{"formula": "orthorhombic Ga4 N1 P2 Sb1", "sg": "Pmm2, #25", "xc": "r2SCAN", "remark": "without LO-TO splitting", "highest zone-center phonon frequency [cm⁻¹]": 432}
{"formula": "ZnCdN12", "sg": "P1", "xc": "r2SCAN", "remark": "without LO-TO splitting", "highest zone-center phonon frequency [cm⁻¹]": 2225}